Ag₂PF₆ (C2/c, monoclinic); r2SCAN; density of states at the Fermi energy: 0.012 per eV per atom
ScInO₃ (Pnma, orthorhombic); r2SCAN+SOC; r2SCAN band gap with spin-orbit coupling: 3.57 eV
SrIrPdSi2 (I-4m2); r2SCAN; real permittivity ε′ at 633 nm: -5.1; ε2 at 633 nm: 12
Cs₂PdSeS (Imm2, orthorhombic); HSE06; calculated minimum direct band gap: 2.51 eV; calculated electronic band gap Eg with SOC included: 2.01 eV
Rh₂HfAl (P4/mmm, tetragonal); r2SCAN; rhodium electric field gradient (Vzz): -2.30 ×10²¹ V/m²; EFG asymmetry parameter η at the Rh site: 0.00; hafnium electric field gradient (Vzz): 2.40 ×10²¹ V/m²; EFG asymmetry parameter η at the Hf site: 0.00; absolute value of the nuclear quadrupole coupling constant of hafnium: 196 MHz; highest ν_NQR(Hf): 42.0 MHz
RbCl₄F (C2/c, monoclinic); r2SCAN+rVV10; ⟨V_Bader⟩(Rb): 26.1 Å3; ⟨V_Bader⟩(Cl): 27.8 Å3; ⟨V_Bader⟩(F): 16.2 Å3
K₂Cr₂GeS₆ (C2/m, monoclinic); r2SCAN; calculated band gap: 1.63 eV
K₃AmAs₂S₈ (C2/c, monoclinic); r2SCAN+rVV10; V/N: 27.1 Å³/atom
KTl2Cl4 (C2/m); HSE06; calculated band gap: 2.39 eV
Fe₂WGa (Fm3̄m, cubic); r2SCAN; Im ε_inter at ħω = 3 eV: 26; Im ε_inter at ħω = 5 eV: 10
Th2CoNiSi4 (Amm2); r2SCAN; Im ε_inter at ħω = 0.5 eV: 68; Im ε_inter at ħω = 0.75 eV: 45; Im ε_inter at ħω = 1 eV: 34; Im ε_inter at ħω = 1.25 eV: 30; Im ε_inter at ħω = 1.5 eV: 25; Im ε_inter at ħω = 2 eV: 19
ordered K₀.₅Li₀.₅HgF₄ (P1̄, triclinic); r2SCAN; electron effective mass: 38.00 m₀